Task: estimate the RPBE//rev-vdW-DF2 result for AlH(CH3)2 on Al-terminated Al3Ti(110) (remark: the same calculation in rev-vdW-DF2 missed its lab check; some starts fell apart, so it may be short-lived).
Answer: adsorption energy (negative values indicate binding) -0.81 eV and formation energy, ΔE_form, using solid Al, CH4 gas and H2 gas as references 1.01 eV

Q: What does r2SCAN+rVV10 give for an unsupported 8-cation-layer Hf0.5Zr0.5O2 (110) slab cleaved from the monoclinic P21/c phase (Hf and Zr in alternate planes, with 5 H2O taken up on each face per 38 Å² cell) (remark: the same calculation in HSE06 missed its lab check; some molecules are loosely bound and turn easily; sensitive to the arrangement of H; the k-mesh can miss a band edge)?
A: The depth of the bulk valence band maximum below the higher of the two surface vacuum levels is 6.84 eV and the ionisation energy I from bulk Ev at the face with lower E_vac is 6.60 eV.

Task: estimate the ωB97X-D3(BJ) result for the transition state of the gas-phase reaction Si(CH3)3(NHSi(CH3)3) + SiH(OSiH3)3 → SiH(CH3)3 + Si(CH3)3(NHSi(OSiH3)3) (singlet path; second reactant: a molecular model of a hydride; surface modeled: silica).
Answer: bond-forming Si···N distance 1.79 Å and Mayer bond order between the bond-forming Si and N atoms 0.91

Task: estimate the rev-vdW-DF2 result for Ta(NH3)Br* → Ta(HBr)(NH2)* on the N-terminated ε-TaN(10-11) surface (remark: this method missed its lab check).
Answer: barrier height from the adsorbed reactant to the transition state 1.98 eV

Task: estimate the HSE06 ΔSCF on r2SCAN+rVV10 geometries result for a surface In atom (bonded to 4 O, and to Cl of the adsorbate; 1.0 Å below the adsorbate-free surface's top heavy atom) beside intact adsorbed InCl3 on pristine am-InGaZnO4 surface (coverage 0.86 per nm²) (remark: its lab check passed, but had no case like this; one small patch, and a learned potential made the glass).
Answer: XPS chemical shift of In 3d5/2 from the substrate component 0.01 eV

Q: What does PBEsol (partly with r2SCAN force constants) + T-matrix and Boltzmann transport give for Cl substituting for O in β-Ga2O3 (threefold (two octahedral Ga neighbors) O site, charge +1, no free-carrier scattering, averaged over directions) (remark: the same calculation in r2SCAN missed its lab check on dopants that give free carriers; the defect's scattering is probably a little low)?
A: The lattice thermal conductivity κL (300 K, 1e17 defects/cm³) is 17.0 W m-1 K-1, the κL at room temperature with 1 × 10¹⁸ defects/cm³ is 16.9 W m-1 K-1, the kL (300 K, defect conc. 1e19 cm⁻³) is 16.7 W m-1 K-1, the phononic thermal conductivity at room temperature with 1 × 10²⁰ defects per cubic centimeter is 15.2 W m-1 K-1 and the lattice thermal conductivity at room temperature for a defect concentration of 1 × 10²¹ cm⁻³ is 10.0 W m-1 K-1.

Q: What does HSE06 on r2SCAN+rVV10 geometries give for nitrogen-doped t-ZrO2 (P42/nmc), anion-site dopant fraction 3.12%, compensating oxygen-vacancy fraction 1.56% of O sites (clamped to the polar phase's (111) plane at +2% biaxial strain, in its own lowest orientation, Zr32O61N2 cell) (remark: not checked against measurements; the tetragonal cell is distorted, and is tetragonal only on average)?
A: The computed band gap (counting any defect levels) is 5.0 eV.

Task: estimate the scalar-relativistic Hartree-Fock result for a free pair of neutral sodium and cadmium atoms (lowest electronic state found, relative to the separate atoms) (remark: not checked against measurements).
Answer: potential energy of interaction with the atoms 3 Å apart 0.208 eV

Task: estimate the rev-vdW-DF2 result for N atom adsorbed on Mo(110) at a F precoverage of 10.7 nm⁻² (1.12 nm² cell) (remark: the layer rearranges into a higher form than its reference, and a lower one may exist; the layer has a lower arrangement that the search missed).
Answer: Bader charge on the adsorbate (net) -1.15 e, change in work function due to adsorption 0.40 eV and wavenumber of the stiffest harmonic adsorbate mode 586 cm-1

Task: estimate the DFT-r2SCAN result for the W interstitial in Si (in the lowest form on its migration path) (remark: this method missed its lab check).
Answer: one third of the trace of the isotropic elastic dipole tensor, Tr(P)/3, in the 0 charge state (positive if the defect expands the lattice) 1.4 eV

Task: estimate the LC-ωPBE-D3(BJ)/SMD//B3LYP-D4 result for Si–O bond cleavage in SiF3-OPO(OH)2 (a cluster model of phosphosilicate glass) by HF2⁻ in aqueous solution (3 further explicit waters, etchant at 1 mol/L, associative path) (remark: this method missed its lab check).
Answer: relative Gibbs energy of the pre-reactive complex (25 °C, separated reactants as zero) -14.3 kJ/mol, Gibbs free energy of the first transition state (Si-O bond formation and H transfer) relative to the separated reactants at 25 °C -8.9 kJ/mol, ΔG of the first intermediate (adduct) vs. separated reactants at 25 °C -41.9 kJ/mol, free energy of the second transition state (2 hydrogen transfers) with respect to the isolated reactants at 25 °C -36.0 kJ/mol, relative Gibbs energy of the adduct INT2 (25 °C, separated reactants as zero) -45.3 kJ/mol and G(TS3) − G(separated reactants) at 25 °C for forming the Si–F bond with 3 H transfers -30.8 kJ/mol

Task: estimate the DFT-r2SCAN result for an In atom (bonded to 5 O; to 6 O without the defect; 3.33 Å from the defect) at an O vacancy holding two H (charge +2; as one H on metal and a hydroxyl; the missing O was bonded to 3 In and 1 Ga; nearest metals Ga at 1.8 Å, In at 2.3 Å, In at 2.3 Å, In at 2.3 Å and In at 3.5 Å) in amorphous In-Ga-Zn-O (In:Ga:Zn = 5:1:3) (remark: such values missed their lab check, which had only other elements; a learned potential made the glass).
Answer: indium-115 quadrupolar coupling C_Q 318 MHz and quadrupolar asymmetry parameter ηQ 0.40

Task: estimate the r2SCAN-D4//ωB97X-D3(BJ) result for the gas-phase dissociative electron attachment e⁻ + AlH(iBu) → AlH⁻ + iBu (remark: not checked against measurements).
Answer: reaction threshold energy from thermochemistry at 0 K 1.50 eV

Q: What does r2SCAN+rVV10 with PBEsol's Born charges and ε∞ give for Ca-substituted perovskite SrZrO3 (2 Ca on Sr sites per 8 formula units) (one quasi-random cell, stress-free, space group P21/m, pseudocubic axes a ≤ b ≤ c, single domain at 0 K and fixed strain) (remark: not checked against measurements)?
A: The secant permittivity along a between ±1 MV/cm is 38.6, the dielectric polarisation induced along a by a 1 MV cm⁻¹ field is 3.33 μC/cm² and the energy-storage density W at E = 1 MV/cm (E ∥ a) is 1.67 J/cm³.

Q: What does PBE0-D3(BJ)//ωB97X-D3(BJ) give for the gas-phase dissociative ionization e⁻ + VMe → V⁺ + CH3 + 2 e⁻ (remark: not checked against measurements)?
A: The reaction threshold energy from thermochemistry at 0 K is 9.00 eV.

Task: estimate the DFT-r2SCAN result for an extra Sn atom in fluorosilicate glass (SiOF) with 7% F (charge +1, mean over cells) (remark: not checked against measurements; the glass is a bond-switching model; a lower path may be missing).
Answer: diffusion barrier for 10 Å of travel starting at the global-minimum site 1.04 eV

Task: estimate the HSE06+D3(BJ) result for an O vacancy near the interface between amorphous HfO2 and monolayer WSe2, HfO2 on top (4.2 Å into the amorphous HfO2 from interface 2, at a site bonded to 3 Hf) (remark: one site in one model; a nearby site is lower; a lower state of another sort isn't counted; not converged with the cell's size; a lower structure may be missing; this method missed its lab check).
Answer: ε(+2/0) − E_VBM (monolayer WSe2) 1.72 eV, transition level below conduction band of monolayer WSe2 (+2/0) 0.03 eV, ε(+2/0) − E_VBM, a-HfO2 4.02 eV and (+2/0) charge transition level below the CBM of amorphous HfO2 1.53 eV

Task: estimate the transition-state theory on r2SCAN+rVV10 result for the reaction [C5H14NSi]* + HfCp2Cl2 → Cl* + [C5H14NSi]Hf(C5H5)2Cl* (HfCp2Cl2 = dichlorobis(cyclopentadienyl)hafnium) at a full inhibitor layer of (dimethylamino)trimethylsilane (bound by SiMe3(NMe2) → SiC5H14N* + ½ H2; 2.0 per nm²) on clean (110) facet of W (1.48 nm² cell, gas at 10 Pa) (remark: not checked against measurements; the product can fall back, so it assumes a further step that takes 1 s; the top may be a constrained point on the way into the layer; with estimated vibrations).
Answer: base-10 logarithm of the per-site net rate in s⁻¹ at 150 °C, assuming no competing reactions -16.6, base-10 logarithm of the per-site net rate in s⁻¹ at 250 °C, assuming no competing reactions -16.3 and base-10 logarithm of the per-site net rate in s⁻¹ at 350 °C, assuming no competing reactions -16.0

Q: What does ωB97X-D3(BJ) give for gaseous BMe2(OtBu)⁺ (doublet, cation of: (tert-butoxy)dimethylborane)?
A: The highest Hirshfeld spin population among the methyl ligands is 0.38 and the Hirshfeld spin population on the tert-butoxide ligand is 0.26.

Task: estimate the transition-state theory on HSE06-D3(BJ)//r2SCAN+rVV10 result for MoO2Cl2 adsorbed on a full inhibitor layer of bis(dimethylamino)dimethylsilane (bound by SiMe2(NMe2)2 + H* → SiC4H12N* + C2H7N; 2.0 per nm²), less one molecule per cell, on amorphous TiO2 with 4.1 OH/nm² (1.46 nm² cell) (remark: not checked against measurements; one patch of a glass that a learned potential made; with estimated vibrations).
Answer: Ea(molecular desorption, 400 °C) in the Arrhenius rate law 1.18 eV, log10(k_des/s⁻¹) for molecular desorption at 250 °C 5.9, log10(k_des/s⁻¹) for molecular desorption at 400 °C 8.5 and log10(k_des/s⁻¹) for molecular desorption at 550 °C 10.1

Q: What does r2SCAN+rVV10 give for perovskite CaTiO3 with 3 La for Ca and 3 Al for Ti in 8 formula units (one quasi-random cell, stress-free, space group P1, pseudocubic axes a ≤ b ≤ c) (remark: this method missed its lab check; the perovskite cell's tilts and polarity may come from its cation order; the cell is polar, so this may be a frozen ferroelectric's response)?
A: The a-axis soft-mode frequency is 122 cm-1, the soft-mode frequency (E ∥ b) is 161 cm-1, the soft-mode frequency along the c axis is 148 cm-1, the relative contribution of the soft mode to the lattice dielectric constant along a is 0.16, the soft-mode fraction of the ionic dielectric tensor component ε_ion,bb is 0.22 and the relative contribution of the soft mode to the lattice dielectric constant along c is 0.08.

Q: What does transition-state theory on RPBE with r2SCAN+rVV10's prefactor give for a single Mo adatom on TiN(111), with a full layer of O in the places of the next N (remark: the same calculation in r2SCAN+rVV10 missed its lab check on barriers; an idealized termination)?
A: The per-path rate constant for hopping in the lowest-barrier direction at 25 °C is 3.1e-05 s⁻¹, the per-path rate constant for hopping in the lowest-barrier direction at 100 °C is 0.11 s⁻¹, the per-path rate constant for hopping in the lowest-barrier direction at 250 °C is 1200 s⁻¹ and the per-path rate constant for hopping in the lowest-barrier direction at 400 °C is 200000 s⁻¹.

Task: estimate the r2SCAN+rVV10//rev-vdW-DF2 result for H transfer from adsorbed H2O to adsorbed acac, giving Hacac* + OH*, on Rh(111) (Hacac: acetylacetone (enol), acac: acetylacetonate) (remark: not checked against measurements; the slab's lower magnetic state isn't used).
Answer: reaction energy E_rxn, non-interacting separate adsorbates 0.00 eV

Task: estimate the harmonic transition-state theory on rev-vdW-DF2 result for *CH3C(CH3)NH → *CH3C(CH3)N + *H on Al3Ta(110) (Al-terminated) (remark: this method missed its lab check on barriers; a structure isn't fully relaxed; the program warned about an electronic state).
Answer: 200 °C forward rate constant, log10(k/s⁻¹) 2.7, 300 °C forward rate constant, log10(k/s⁻¹) 4.5, 400 °C forward rate constant, log10(k/s⁻¹) 5.7 and log10 of the fraction of gas-phase collisions with the surface that lead to reaction at 300 °C -1.8

Q: What does ωB97X-D3(BJ) give for gaseous BiF3⁺ (doublet, cation of: bismuth trifluoride)?
A: The distance from the bismuth centre to a ligand fluorine atom is 1.953 Å and the F–Bi–F interatomic angle is 106 °.

Task: estimate the transition-state theory on HSE06-D3(BJ)//r2SCAN+rVV10 result for isopropanol adsorbed on amorphous Al2O3 with 7.2 OH/nm² (1.11 nm² cell, gas at 10 Pa) (remark: not checked against measurements; one patch of a glass that a learned potential made; the slab has a lower form).
Answer: log10 of the equilibrium fractional coverage of the molecular (non-dissociated) precursor state at 250 °C, ignoring its reactions -2.5

Q: What does r2SCAN+rVV10 give for the reaction SiH2(g) + H* → SiH3* (insertion in a surface bond) at a surface Ga atom on H-covered GaN(0001) (H on three top atoms in four, 1.05 nm² cell)?
A: The Bader charge of reacting Ga (TS) is 1.56 e, the Bader charge of reacting H (TS) is -0.66 e and the Bader charge of reacting Si (TS) is 1.44 e.

Task: estimate the DFT-r2SCAN result for an O atom (bonded to 3 In and 1 Zn; 3.47 Å from the defect) at interstitial H (charge +1; as a hydroxyl; nearest metals Zn at 2.6 Å, In at 2.7 Å, Zn at 2.8 Å, In at 2.9 Å and In at 3.2 Å) in non-crystalline In-Zn oxide of metal composition In:Zn = 5:1 (remark: such values missed their lab check; a learned potential made the glass).
Answer: NQCC C_Q for ¹⁷O -1.09 MHz and quadrupolar asymmetry parameter ηQ 0.49

Task: estimate the r2SCAN+rVV10 result for the reaction PH3(g) → PH2* + H* (dissociative adsorption) at two bonded surface atoms (bare Ge and bare Ge) on H-covered Ge(110) surface, apart from the reacting sites (1.36 nm² cell).
Answer: ΔZPE‡ (transition state minus adsorbed state) -0.10 eV, ZPE correction to the transition state energy, referenced to the separated reactants -0.03 eV, ZPE contribution to the adsorption energy of the precursor state before reaction 0.08 eV and zero-point energy correction to the reaction energy from the separated reactants to the product 0.04 eV

Q: What does RPBE//r2SCAN+rVV10 give for the reaction Hhfac → C5HF6O2* + H* (by C-H scission; Hhfac = hexafluoroacetylacetone (enol)) on clean (111) facet of Cu (0.88 nm² cell) (remark: not checked against measurements)?
A: The final-state energy with products adsorbed, relative to reactants at infinite separation is 1.72 eV.

Q: What does scalar-relativistic r2SCAN give for an isolated pair of neutral Li and Zr atoms (lowest electronic state found, the interaction energy over the bare nuclei's repulsion) (remark: not checked against measurements)?
A: The screening function at r = 0.1 Å is 0.480, the screening function at r = 0.125 Å is 0.415, the screening function at r = 0.15 Å is 0.360, the screening function at r = 0.2 Å is 0.279, the screening function at r = 0.25 Å is 0.225 and the screening function at r = 0.3 Å is 0.187.

Task: estimate the transition-state theory on CCSD(T)//PBE0-D3(BJ) with Lindemann falloff result for the gas-phase reaction SiH3N(C(CH3)(NCH(CH3)2))(CH(CH3)2) → HiPr-amd + SiH2 (HiPr-amd: N,N'-diisopropylacetamidine) (remark: the same calculation in ωB97M-V missed its lab check on main-group rates; the saddle lies below the separated products).
Answer: log10(k_max / s⁻¹) at 300 °C in 100 Pa N2, with k_max an upper bound on the rate constant -5.3